First-principles data

Zn₃YAs₃ (space group P6₃/mmc, #194), with the lattice vectors of YZn₃P₃ / HSE06 hybrid DFT / average nearest-neighbor distance 2.461 angstrom / mean first-shell distance at the As site 2.413 angstrom
RuOsSb₄ (space group P2/m, #10) / DFT (PBEsol) / K0 138 GPa